Computed values

## AuAsSe [P2_1/m]
DFT-HSE06 results
DOS near EF (about ±0.2 eV): 0.347 states/eV per atom

## CoTiC2 [P4/nmm]
DFT-r2SCAN results
DOS near EF (about ±0.2 eV): 0.553 states/eV per atom

## Ca2Au5Al2 [P4/mmm], -0.5% biaxial strain in the (100) plane
DFT-PBEsol results
remark: doubtful
DOS near EF (about ±0.2 eV): 0.420 states/eV per atom

## Au2LaGeSb [P4/nmm]
DFT (LDA) results
DOS near EF (about ±0.2 eV): 0.337 states/eV per atom